Simulation summary

We ran PBE0-D3(BJ) on gaseous Te(hmds)2 (hmds: bis(trimethylsilyl)amido) and found that its Te-N distance (centre to ligand) is 2.032 Å, its intrinsic atomic orbital charge on the central Te is 0.65 e and its Bader charge on the central Te is 0.92 e.
When gaseous Te(NMe2)2 (name: bis(dimethylamido)tellurium) is calculated with ωB97X-D3(BJ), the Te-N distance (center to ligand) is 1.994 Å and the N-Te-N angle is 105 degrees.
When gaseous Te(NEt2)2 is calculated with PBE0-D3(BJ), the Te-N distance (centre to ligand) is 2.021 Å, the intrinsic atomic orbital charge on the central Te is 0.57 e and the Bader charge on the central Te is 0.88 e.